Computed values

Crystal; Space group; Method; DOS within ~0.2 eV of EF [states/eV per atom]; Mean Fermi velocity ⟨vF⟩ [10⁵ m/s]
SnCuHf2; P4/mmm; DFT (LDA); 0.775; 3.804